{"compound": "FeI3", "space_group": "R-3", "method": "MACE-MPA-0 (machine-learned potential)", "remark": "doubtful: it includes the strain energy of another functional's geometry", "formation energy [eV atom⁻¹]": -0.28}
{"compound": "ScTa4Fe5", "space_group": "P4/mmm", "method": "MACE-MPA-0 (machine-learned potential)", "formation energy [eV atom⁻¹]": -0.18}